{"formula": "cubic TaC(100) on top of cubic BaO(100)", "xc": "r2SCAN+rVV10", "closest atomic contact across the interface [angstrom]": 1.87, "interfacial dipole shift [eV]": 2.19}
{"formula": "P63/mmc Ti2GaC(0001) on R-3m LiRhO2(0001)", "xc": "r2SCAN+rVV10", "closest atomic contact across the interface [angstrom]": 2.12, "interfacial dipole shift [eV]": 2.19}
{"formula": "L21 Co2MnGe(111) on top of trigonal Pd3P2S8(0001)", "xc": "r2SCAN+rVV10", "closest atomic contact across the interface [angstrom]": 2.17, "interfacial dipole shift [eV]": -1.54}
{"formula": "I4/mmm WSi2(001) on F-43m CdTe(100)", "xc": "r2SCAN+rVV10", "closest atomic contact across the interface [angstrom]": 2.73, "interfacial dipole shift [eV]": 0.178}